DFT results

amorphous In-Ga oxide (In:Ga = 1:2), O atom (neighbours Ga at 1.86 Å (which has 4 O), Ga at 1.86 Å (4 O), In at 2.19 Å (5 O); 3.72 Å from the defect) at an O vacancy (charge 0; the missing O was bonded to 1 In and 2 Ga; nearest metals Ga at 1.6 Å, In at 1.7 Å, Ga at 1.9 Å, Ga at 3.0 Å and Ga at 3.4 Å); LAK with a full core hole on r2SCAN geometries (remark: such values missed their lab check; a learned potential made the glass); shift in the O K-edge absorption threshold with respect to the same atom without the defect: 0.54 eV; O K-edge XAS centroid shift vs. the same atom in the defect-free structure: -0.08 eV